Simulation summary

crystal, symmetry, method, result
tetragonal CaNi2GeSi, "P4/nmm, #129", rVV10, density of states within about 0.2 eV of the Fermi level 0.560 states/eV per atom
cubic SrCaZrVO6, "F-43m, #216", DFT-PBEsol, density of states within about 0.2 eV of the Fermi level 0.316 states/eV per atom; spin polarisation near the Fermi level 83.05 %; largest spin moment on one atom 0.692 μB